With DFT-r2SCAN, we obtain for Sm3TaO7 in Cmcm (remark: has imaginary modes; without LO-TO splitting) a highest-frequency Γ mode without LO–TO splitting of 853 cm-1.

With r²SCAN + SOC, we obtain for conduction electrons in Ga3Ca3SbSi2O14 in P321 a peak τ-scaled power factor σS²/τ at room temperature of 2.8 ×10¹⁰ W/(m K² s), a peak τ-scaled power factor σS²/τ at 600 K of 7.5 ×10¹⁰ W/(m K² s) and a peak τ-scaled power factor σS²/τ at 900 K of 13 ×10¹⁰ W/(m K² s).

With r²SCAN+rVV10, we obtain for Y3C in Immm a mean onsite force constant of the yttrium atoms of 99 N/m and a mean onsite force constant of the carbon atoms of 92 N/m.

Calculations on Al3Ru2 in I4/mmm (for T = 300 K) with DFT-r2SCAN (remark: metallic, and in good metals electrons carry most of the heat; the lattice part leaves out scattering by electrons, so may be too high) yield a carrier thermal conductivity at room temperature according to the Wiedemann–Franz law of 87 W/(m K), a lattice contribution to the thermal conductivity parallel to a of 20 W/(m K), a lattice thermal conductivity κl in the b direction of 20 W/(m K) and a c-axis phonon thermal conductivity kph of 9.9 W/(m K).

Calculations on Na2Mg(CO3)2 in R-3 with DFT-r2SCAN yield a centre of the most intense infrared absorption band of 1450 cm-1, an intensity of the strongest IR band of 4741 km/mol, an infrared intensity sum of 6577 km/mol and a highest LO frequency of the IR-active modes of 1591 cm-1.

With HSE06 + SOC, we obtain for conduction electrons in CuYSeS in P3m1 a Seebeck coefficient α for a doping density of 1e+18/cm³ at 900 K of -785 μV/K, a Seebeck coefficient α for a doping density of 1e+19/cm³ at 900 K of -586 μV/K, a Seebeck coefficient α for a doping density of 1e+20/cm³ at 900 K of -388 μV/K and a Seebeck coefficient α for a doping density of 1e+21/cm³ at 900 K of -191 μV/K.

With r²SCAN + SOC, we obtain for conduction electrons in ferruccite (NaBF4) a Seebeck coefficient α for a doping density of 1e+18/cm³ at room temperature of -434 μV/K, a Seebeck coefficient α for a doping density of 1e+19/cm³ at room temperature of -241 μV/K and a Seebeck coefficient α for a doping density of 1e+20/cm³ at room temperature of -84 μV/K.

With DFT-r2SCAN, we obtain for AlMg2BiO6 in R3 a NLO coefficient d_powder of 6.73 pm/V, a maximum second-order NLO coefficient d for co-polarized fundamental and SH waves of 8.51 pm/V and a Miller δ of 0.198 pm/V.

Calculations on p-type carriers in BiAgCaSr in F-43m with r²SCAN + SOC (remark: The undoped crystal's own electrons and holes change the coefficient by 10 μV/K or more up to 10¹⁹ per cm³ at 300 K, up to 10²⁰ at 600 K and up to 10²⁰ at 900 K, and the second set's often at heavier doping and lower temperature too. Those values, of which some even have their sign reversed, hang on the gap, and on giving electrons and holes the same relaxation time. r2SCAN usually makes a gap too narrow. HSE06 gives these bands a gap of 0.05 eV) yield a peak τ-scaled power factor σS²/τ at room temperature of 20 ×10¹⁰ W/(m K² s), a peak τ-scaled power factor σS²/τ at 600 K of 62 ×10¹⁰ W/(m K² s) and a peak τ-scaled power factor σS²/τ at 900 K of 94 ×10¹⁰ W/(m K² s).

With HSE06 + SOC, we obtain for electrons in Cs3HSe2O8 in C2/m a Seebeck coefficient α for a doping density of 1e+18/cm³ at 600 K of -497 μV/K, a Seebeck coefficient α for a doping density of 1e+19/cm³ at 600 K of -302 μV/K and a Seebeck coefficient α for a doping density of 1e+20/cm³ at 600 K of -127 μV/K.

Calculations on ZnIn2SnP4 in I-42m with HSE06 + SOC yield a S_undoped(900 K) of -443 μV/K.

Calculations on BaSn2S5 in Pccn with r²SCAN+rVV10 yield an rms displacement of S along the a axis at 298 K of 0.104 angstrom, an rms displacement of S along the b axis at 298 K of 0.108 angstrom and a √⟨u_c²⟩ of S at 298 K of 0.121 angstrom.

With DFT-r2SCAN, we obtain for TaCuS3 in Pnma (for T = 300 K) an a-axis κph within one 100 nm crystallite of 1.6 W/(m K), a b-axis lattice thermal conductivity of a single 100 nm grain of 8.3 W/(m K) and a single-grain lattice thermal conductivity κl (c axis, 100 nm grain) of 1.6 W/(m K).

Calculations on Cd3SiO5 in P4/nmm with r²SCAN + SOC yield a relaxation-time-normalized electrical conductivity of the undoped crystal parallel to the a axis at 900 K of 0.00080 ×10¹⁸ per Ω m s and an undoped conductivity σ along lattice vector c divided by scattering time τ at 900 K of 0.00081 ×10¹⁸ per Ω m s.

With HSE06 + SOC, we obtain for conduction electrons in LiNH3I in Cmc21 a Seebeck coefficient α for a doping density of 1e+18/cm³ at 600 K of -461 μV/K, a Seebeck coefficient α for a doping density of 1e+19/cm³ at 600 K of -267 μV/K and a Seebeck coefficient α for a doping density of 1e+20/cm³ at 600 K of -102 μV/K.

With HSE06 + SOC, we obtain for β-RuP4 a σ/τ in the direction of maximum conductivity at zero doping and T = 900 K of 0.00012 ×10¹⁸ per Ω m s, a σ2/τ (undoped, 900 K) of 6.9e-05 ×10¹⁸ per Ω m s and an undoped electrical conductivity over relaxation time along the third principal axis at 900 K of 5.9e-05 ×10¹⁸ per Ω m s.